Computed values

| Formula | Symmetry | observed | Functional | Result |
|---|---|---|---|---|
| In4Se3 | Pnnm | thermal conductivity 1 W/(m K) (polycrystal, 298 K, spark plasma sintered, micron-sized grains) | Boltzmann equation in r2SCAN | share of the lattice thermal conductivity that is tunnelling between modes at 300 K by the Boltzmann equation in r2SCAN 17.00 %; ratio of the best direction's lattice thermal conductivity to the worst's at 300 K by the Boltzmann equation in r2SCAN 2.57; lattice thermal conductivity in its worst direction at 300 K by the Boltzmann equation in r2SCAN 0.43 W/(m K); mean width of the phonons, as a share of their frequency, at 300 K by the Boltzmann equation in r2SCAN 4.00 %; mean lattice thermal conductivity in r2SCAN at 300 K 0.71 W/(m K) |
| defect chalcopyrite ZnGa2S4 | I-4, No. 82 | - | Boltzmann equation in r2SCAN | share of the lattice thermal conductivity that is tunnelling between modes at 300 K by the Boltzmann equation in r2SCAN 0.45 %; ratio of the best direction's lattice thermal conductivity to the worst's at 300 K by the Boltzmann equation in r2SCAN 1.33; lattice thermal conductivity in its worst direction at 300 K by the Boltzmann equation in r2SCAN 13.72 W/(m K); mean width of the phonons, as a share of their frequency, at 300 K by the Boltzmann equation in r2SCAN 0.85 %; mean lattice thermal conductivity at 300 K by the Boltzmann equation in r2SCAN 15.23 W/(m K); mean lattice thermal conductivity in r2SCAN at 300 K in grains of 20 nm 2.58 W/(m K) |
| MgBeTe2 | I-42d, No. 122 | - | Boltzmann equation in r2SCAN | share of the lattice thermal conductivity that is tunnelling between modes at 300 K by the Boltzmann equation in r2SCAN 0.70 %; ratio of the lattice thermal conductivity in r2SCAN at 300 K in the best direction to that in the worst 1.14; lattice thermal conductivity in r2SCAN at 300 K in the worst direction 14.62 W/(m K); mean width of the phonons, as a share of their frequency, in r2SCAN at 300 K 0.5 %; mean lattice thermal conductivity at 300 K by the Boltzmann equation in r2SCAN 16.03 W/(m K) |
| half-Heusler ZrRhBi | - | - | Boltzmann equation in r2SCAN | share of the lattice thermal conductivity that is tunnelling between modes at 300 K by the Boltzmann equation in r2SCAN 0.36 %; ratio of the best direction's lattice thermal conductivity to the worst's at 300 K by the Boltzmann equation in r2SCAN 1.00; lattice thermal conductivity in its worst direction at 300 K by the Boltzmann equation in r2SCAN 12.85 W/(m K); mean width of the phonons, as a share of their frequency, at 300 K by the Boltzmann equation in r2SCAN 0.54 %; mean lattice thermal conductivity in r2SCAN at 300 K 12.8 W/(m K) |
| Ga2AlAsSe3 | Cm | - | Boltzmann equation in r2SCAN | share of the lattice thermal conductivity that is tunnelling between modes at 300 K by the Boltzmann equation in r2SCAN 0.47 %; ratio of the best direction's lattice thermal conductivity to the worst's at 300 K by the Boltzmann equation in r2SCAN 2.39; lattice thermal conductivity in its worst direction at 300 K by the Boltzmann equation in r2SCAN 6.29 W/(m K); mean width of the phonons, as a share of their frequency, at 300 K by the Boltzmann equation in r2SCAN 0.68 %; mean lattice thermal conductivity in r2SCAN at 300 K 9.9 W/(m K) |
| Ca5Bi6O8Cl12 | Immm, No. 71 | - | Boltzmann equation in r2SCAN | share of the lattice thermal conductivity that is tunnelling between modes at 300 K by the Boltzmann equation in r2SCAN 27.49 %; ratio of the best direction's lattice thermal conductivity to the worst's at 300 K by the Boltzmann equation in r2SCAN 3.71; lattice thermal conductivity in its worst direction at 300 K by the Boltzmann equation in r2SCAN 0.52 W/(m K); mean width of the phonons, as a share of their frequency, at 300 K by the Boltzmann equation in r2SCAN 5.38 %; mean lattice thermal conductivity at 300 K by the Boltzmann equation in r2SCAN 1.25 W/(m K) |
| In2Si2O7 | C2/m | - | Boltzmann equation in r2SCAN | share of the lattice thermal conductivity that is tunnelling between modes at 300 K by the Boltzmann equation in r2SCAN 3.00 %; ratio of the best direction's lattice thermal conductivity to the worst's at 300 K by the Boltzmann equation in r2SCAN 1.39; lattice thermal conductivity in its worst direction at 300 K by the Boltzmann equation in r2SCAN 7.82 W/(m K); mean width of the phonons, as a share of their frequency, at 300 K by the Boltzmann equation in r2SCAN 1.60 %; mean lattice thermal conductivity in r2SCAN at 300 K 9.3 W/(m K) |
| AgCuTiTe3 | C2/m, No. 12 | - | Boltzmann equation in r2SCAN+rVV10 | share of the lattice thermal conductivity that is tunnelling between modes at 300 K by the Boltzmann equation in r2SCAN 5.00 %; ratio of the lattice thermal conductivity in r2SCAN with dispersion forces at 300 K in the best direction to that in the worst 1.78; lattice thermal conductivity in r2SCAN with dispersion forces at 300 K in the worst direction 1.21 W/(m K); mean width of the phonons, as a share of their frequency, in r2SCAN with dispersion forces at 300 K 2.6 %; mean lattice thermal conductivity at 300 K by the Boltzmann equation in r2SCAN 1.73 W/(m K) |
| Mg2SnGeP4 | I-4, No. 82 | - | Boltzmann equation in r2SCAN | share of the lattice thermal conductivity that is tunnelling between modes at 300 K by the Boltzmann equation in r2SCAN 0.58 %; ratio of the best direction's lattice thermal conductivity to the worst's at 300 K by the Boltzmann equation in r2SCAN 1.09; lattice thermal conductivity in its worst direction at 300 K by the Boltzmann equation in r2SCAN 17.55 W/(m K); mean width of the phonons, as a share of their frequency, at 300 K by the Boltzmann equation in r2SCAN 0.71 %; mean lattice thermal conductivity in r2SCAN at 300 K 18.1 W/(m K) |
| Mg2GeO4 | C2/m, No. 12 | - | Boltzmann equation in r2SCAN | share of the lattice thermal conductivity that is tunnelling between modes at 300 K by the Boltzmann equation in r2SCAN 3.80 %; ratio of the best direction's lattice thermal conductivity to the worst's at 300 K by the Boltzmann equation in r2SCAN 1.46; lattice thermal conductivity in its worst direction at 300 K by the Boltzmann equation in r2SCAN 10.45 W/(m K); mean width of the phonons, as a share of their frequency, at 300 K by the Boltzmann equation in r2SCAN 3.15 %; mean lattice thermal conductivity in r2SCAN at 300 K 12.6 W/(m K) |
| Ba2Ge2Te5 | Pna21, No. 33 | - | Boltzmann equation in r2SCAN | share of the lattice thermal conductivity that is tunnelling between modes at 300 K by the Boltzmann equation in r2SCAN 20.35 %; ratio of the best direction's lattice thermal conductivity to the worst's at 300 K by the Boltzmann equation in r2SCAN 1.12; lattice thermal conductivity in its worst direction at 300 K by the Boltzmann equation in r2SCAN 0.62 W/(m K); mean width of the phonons, as a share of their frequency, at 300 K by the Boltzmann equation in r2SCAN 1.81 %; mean lattice thermal conductivity in r2SCAN at 300 K 0.65 W/(m K) |
| YSb3Se6 | P21/m, No. 11 | - | Boltzmann equation in r2SCAN+rVV10 | share of the lattice thermal conductivity that is tunnelling between modes at 300 K by the Boltzmann equation in r2SCAN 16.38 %; mean width of the phonons, as a share of their frequency, in r2SCAN with dispersion forces at 300 K 3.3 %; mean lattice thermal conductivity at 300 K by the Boltzmann equation in r2SCAN 1.23 W/(m K) |
| orthorhombic ZnSiN2 | - | - | Boltzmann equation in r2SCAN+rVV10 | share of the lattice thermal conductivity that is tunnelling between modes at 300 K by the Boltzmann equation in r2SCAN 0.37 %; ratio of the best direction's lattice thermal conductivity to the worst's at 300 K by the Boltzmann equation in r2SCAN 1.20; lattice thermal conductivity in its worst direction at 300 K by the Boltzmann equation in r2SCAN 53.16 W/(m K); mean width of the phonons, as a share of their frequency, at 300 K by the Boltzmann equation in r2SCAN 0.71 %; mean lattice thermal conductivity at 300 K by the Boltzmann equation in r2SCAN 57.56 W/(m K); mean lattice thermal conductivity in r2SCAN with dispersion forces at 300 K in grains of 20 nm 4.9 W/(m K) |
| MgBe2Te3 | Cc, No. 9 | - | Boltzmann equation in r2SCAN | share of the lattice thermal conductivity that is tunnelling between modes at 300 K by the Boltzmann equation in r2SCAN 0.77 %; ratio of the best direction's lattice thermal conductivity to the worst's at 300 K by the Boltzmann equation in r2SCAN 1.08; lattice thermal conductivity in its worst direction at 300 K by the Boltzmann equation in r2SCAN 14.65 W/(m K); mean width of the phonons, as a share of their frequency, at 300 K by the Boltzmann equation in r2SCAN 0.57 %; mean lattice thermal conductivity in r2SCAN at 300 K 15.3 W/(m K) |
| Cu2CdGeSeS3 | Cm, No. 8 | - | Boltzmann equation in r2SCAN | share of the lattice thermal conductivity that is tunnelling between modes at 300 K by the Boltzmann equation in r2SCAN 2.54 %; ratio of the best direction's lattice thermal conductivity to the worst's at 300 K by the Boltzmann equation in r2SCAN 1.44; lattice thermal conductivity in its worst direction at 300 K by the Boltzmann equation in r2SCAN 3.32 W/(m K); mean width of the phonons, as a share of their frequency, at 300 K by the Boltzmann equation in r2SCAN 2.89 %; mean lattice thermal conductivity at 300 K by the Boltzmann equation in r2SCAN 4.20 W/(m K) |
| Rb2B2Se7 | C2/c, No. 15 | - | Boltzmann equation in r2SCAN | share of the lattice thermal conductivity that is tunnelling between modes at 300 K by the Boltzmann equation in r2SCAN 22.00 %; ratio of the best direction's lattice thermal conductivity to the worst's at 300 K by the Boltzmann equation in r2SCAN 2.71; lattice thermal conductivity in its worst direction at 300 K by the Boltzmann equation in r2SCAN 0.38 W/(m K); mean width of the phonons, as a share of their frequency, at 300 K by the Boltzmann equation in r2SCAN 3.70 %; mean lattice thermal conductivity in r2SCAN at 300 K 0.60 W/(m K) |
| CuPt-type In0.5Ga0.5P | - | - | Boltzmann equation in r2SCAN | share of the lattice thermal conductivity that is tunnelling between modes at 300 K by the Boltzmann equation in r2SCAN 0.19 %; ratio of the best direction's lattice thermal conductivity to the worst's at 300 K by the Boltzmann equation in r2SCAN 1.08; lattice thermal conductivity in its worst direction at 300 K by the Boltzmann equation in r2SCAN 42.27 W/(m K); mean width of the phonons, as a share of their frequency, at 300 K by the Boltzmann equation in r2SCAN 0.49 %; mean lattice thermal conductivity in r2SCAN at 300 K 44.5 W/(m K) |
| KNaGeO3 | Pna21, No. 33 | - | Boltzmann equation in r2SCAN | share of the lattice thermal conductivity that is tunnelling between modes at 300 K by the Boltzmann equation in r2SCAN 27.00 %; ratio of the best direction's lattice thermal conductivity to the worst's at 300 K by the Boltzmann equation in r2SCAN 1.20; lattice thermal conductivity in its worst direction at 300 K by the Boltzmann equation in r2SCAN 1.38 W/(m K); mean width of the phonons, as a share of their frequency, at 300 K by the Boltzmann equation in r2SCAN 4.20 %; mean lattice thermal conductivity in r2SCAN at 300 K 1.5 W/(m K) |
| ScIn3S6 | R3, No. 146 | - | Boltzmann equation in r2SCAN | share of the lattice thermal conductivity that is tunnelling between modes at 300 K by the Boltzmann equation in r2SCAN 8.82 %; ratio of the lattice thermal conductivity in r2SCAN at 300 K in the best direction to that in the worst 1.19; lattice thermal conductivity in r2SCAN at 300 K in the worst direction 2.60 W/(m K); mean width of the phonons, as a share of their frequency, in r2SCAN at 300 K 3.0 %; mean lattice thermal conductivity at 300 K by the Boltzmann equation in r2SCAN 2.77 W/(m K) |
| WTe3O12 | P-1 | - | Boltzmann equation in r2SCAN+rVV10 | share of the lattice thermal conductivity that is tunnelling between modes at 300 K by the Boltzmann equation in r2SCAN 1.00 %; ratio of the best direction's lattice thermal conductivity to the worst's at 300 K by the Boltzmann equation in r2SCAN 1.35; lattice thermal conductivity in its worst direction at 300 K by the Boltzmann equation in r2SCAN 30.75 W/(m K); mean width of the phonons, as a share of their frequency, at 300 K by the Boltzmann equation in r2SCAN 0.90 %; mean lattice thermal conductivity in r2SCAN with dispersion forces at 300 K 35.27 W/(m K) |
| Ga2TeS2 | I41md | - | Boltzmann equation in r2SCAN | share of the lattice thermal conductivity that is tunnelling between modes at 300 K by the Boltzmann equation in r2SCAN 2.00 %; ratio of the best direction's lattice thermal conductivity to the worst's at 300 K by the Boltzmann equation in r2SCAN 1.02; lattice thermal conductivity in its worst direction at 300 K by the Boltzmann equation in r2SCAN 4.28 W/(m K); mean width of the phonons, as a share of their frequency, at 300 K by the Boltzmann equation in r2SCAN 1.10 %; mean lattice thermal conductivity at 300 K by the Boltzmann equation in r2SCAN 4.30 W/(m K) |
| SrBi2Te4 | R-3m, No. 166 | - | Boltzmann equation in r2SCAN+rVV10 | share of the lattice thermal conductivity that is tunnelling between modes at 300 K by the Boltzmann equation in r2SCAN 6.00 %; ratio of the best direction's lattice thermal conductivity to the worst's at 300 K by the Boltzmann equation in r2SCAN 2.89; lattice thermal conductivity in its worst direction at 300 K by the Boltzmann equation in r2SCAN 0.81 W/(m K); mean width of the phonons, as a share of their frequency, at 300 K by the Boltzmann equation in r2SCAN 1.90 %; mean lattice thermal conductivity at 300 K by the Boltzmann equation in r2SCAN 1.84 W/(m K) |
| Al2GeTe | I-42d, No. 122 | - | Boltzmann equation in r2SCAN | share of the lattice thermal conductivity that is tunnelling between modes at 300 K by the Boltzmann equation in r2SCAN 1.00 %; ratio of the lattice thermal conductivity in r2SCAN at 300 K in the best direction to that in the worst 1.06; lattice thermal conductivity in r2SCAN at 300 K in the worst direction 21.46 W/(m K); mean width of the phonons, as a share of their frequency, in r2SCAN at 300 K 0.7 %; mean lattice thermal conductivity at 300 K by the Boltzmann equation in r2SCAN 22.35 W/(m K) |
| Ba2La2MgTi3O12 | P1 | - | Boltzmann equation in r2SCAN | share of the lattice thermal conductivity that is tunnelling between modes at 300 K by the Boltzmann equation in r2SCAN 50.83 %; ratio of the best direction's lattice thermal conductivity to the worst's at 300 K by the Boltzmann equation in r2SCAN 1.27; lattice thermal conductivity in its worst direction at 300 K by the Boltzmann equation in r2SCAN 1.47 W/(m K); mean width of the phonons, as a share of their frequency, at 300 K by the Boltzmann equation in r2SCAN 5.78 %; mean lattice thermal conductivity in r2SCAN at 300 K 1.64 W/(m K) |